Calculations on Sr2AlNbO6 [P4/mmm] (-0.8% biaxial strain in the (001) plane) with LDA (remark: doubtful) yield a shortest Nb nearest-neighbour distance of 1.929 Å and a longest center-to-vertex distance in the Nb coordination polyhedron of 1.947 Å.